Calculated properties

amorphous InGaZnO4, O atom (bonded to 2 Ga and 2 Zn; 3.13 Å from the defect) at interstitial H (charge +1; as a hydroxyl; nearest metals In at 2.5 Å, Ga at 2.5 Å, Zn at 2.5 Å, In at 2.5 Å and In at 3.0 Å) by HSE06 on r2SCAN geometries (remark: such values missed their lab check; a learned potential made the glass) -> C_Q(¹⁷O) 2.26 MHz